DFT results

| formula | symmetry | system | functional | remark | magnetization M [μ_B/atom] |
|---|---|---|---|---|---|
| monoclinic H₄FeO₂Br₂ | C2/m | - | PBEsol+SOC | - | 0.44 |
| tetragonal PbFe₂Mn₄Si | P4̄m2 | - | OFR2 | doubtful | 0.50 |
| Li3MgV2Pd18 | I4mm | - | DFT (PBEsol) | - | 0.00 |
| tetragonal Pd₆FeHf | P4/mmm | - | WC | - | 0.55 |
| MnIn2SnO6 | R3 | +3% biaxial strain in the (10-10) plane, other dimensions held | hybrid DFT (HSE06) | - | 0.50 |
| ZrTaV2O6 | R3 | - | DFT (PBEsol) | - | 0.38 |
| trigonal MnNa₂F₆ | P3̄1m | spins alternating (10-10) planes | DFT (LDA) | - | 0.00 |
| CrSbS₄ | - | two-dimensional (2D) nanosheet | DFT (r2SCAN) | not the ground state | 0.47 |
| tetragonal RhRb₃O₄ | I4/mmm | -3% uniaxial strain along [100], other dimensions held | hybrid DFT (HSE06) | - | 0.25 |
| hexagonal ReMoTe₄ | P6̄m2 | - | PBEsol+SOC | - | 0.00 |
| tetragonal AuRh₆Cr | P4/mmm | - | WC | - | 0.04 |
| monoclinic In₂Ni₂Au₇ | C2/m | on the lattice of Au7Ag2In2 | DFT (r2SCAN) | - | 0.14 |
| Co3Zn4 | R-3m | - | HISS | - | 0.80 |
| monoclinic Ir₂Fe | P2₁/m | - | BEEF-vdW | - | 0.00 |
| delafossite CuSmO₂ | - | - | PBEsol+SOC | - | 1.24 |
| SmCuGe | P4/nmm | - | DFT (PBEsol) | not the ground state | 1.92 |